{"compound": "orthorhombic KNaSiF6", "space_group": "Pnma", "method": "r2SCAN+rVV10", "mass density [g/cm³]": 2.90, "formation energy ΔEcp relative to the most competing phases [meV per atom]": 8, "E_coh [eV per atom]": 4.77}
{"compound": "orthorhombic ScTeI", "space_group": "Pmmn", "method": "rev-vdW-DF2", "mass density [g/cm³]": 4.99, "formation energy ΔEcp relative to the most competing phases [meV per atom]": 7}
{"compound": "rhombohedral Mn3WO6", "space_group": "R3", "method": "r2SCAN+U", "mass density [g/cm³]": 6.41, "formation energy ΔEcp relative to the most competing phases [meV per atom]": 9}
{"compound": "monoclinic RbC3O3", "space_group": "C2/m", "method": "r²SCAN", "mass density [g/cm³]": 2.87, "formation energy ΔEcp relative to the most competing phases [meV per atom]": 264, "E_coh [eV per atom]": 5.58}